Computed values

When an F atom (in C4F4; bonded to C, and to Hf of the surface) of reacted hexafluorobutadiene (split into C4F4 (on Hf and O) and 2 × F (on Hf)) on clean monoclinic HfO$_2$(001) slab (surface concentration Γ = 0.95 nm⁻²) is calculated with HSE06 ΔSCF on r²SCAN+rVV10 geometries (remark: not checked against measurements; the surface is metastable, as it has a lower form; other products may be lower), the F 1s chemical shift referenced to F bonded to C in gas-phase C$_4$F$_6$ (F–C 1.31 Å) is -3.26 eV. When an F atom (in a molecule with no bond to the surface; bonded to C; one of 6 alike) of intact adsorbed hexafluoroacetylacetone (enol) on amorphous SiO$_2$ with 4.1 OH groups/nm² (surface concentration Γ = 0.69 nm⁻²) is calculated with HSE06 ΔSCF on r²SCAN+rVV10 geometries (remark: not checked against measurements; one small patch, and a learned potential made the glass; the surface is metastable, as it has a lower form), the F 1s chemical shift relative to F bonded to C in gas-phase Hhfac, mean over 6 alike atoms is -0.56 eV. When the Y$_{Zr}$–F$_{i}$ center in monoclinic ZrO$_2$ (charge -2, atom: F with 2 Zr at 2.22 to 2.28 Å, 7 O at 2.35 to 2.78 Å and 1 Y at 2.43 Å, part of the defect) is calculated with r²SCAN ΔSCF (remark: such values missed their lab check, which had only other elements), the F 1s binding energy minus that of fluorine substituting for oxygen in charge state +1 is -2.01 eV, the initial-state F 1s binding-energy shift with respect to the F_O defect with charge +1 is -1.89 eV and the final-state contribution to the F 1s core-level shift relative to F on the O site in charge state +1 is -0.12 eV. When the Al$_{Zr}$–F$_{O}$ center in ZrHfO$_4$ (space group Pc) (polar orthorhombic phase, Hf and Zr in alternate (001) planes, charge -2, on the O site with 2 Zr at 2.04 to 2.16 Å and 1 Hf at 2.13 Å, atom: F with 1 Al at 1.92 Å, 1 Hf at 2.40 Å and 1 Zr at 2.47 Å, part of the defect) is calculated with PBEsol ΔSCF on r²SCAN geometries (remark: such values missed their lab check, which had only other elements), the F 1s binding energy minus that of fluorine substituting for oxygen in charge state +1 is -1.19 eV.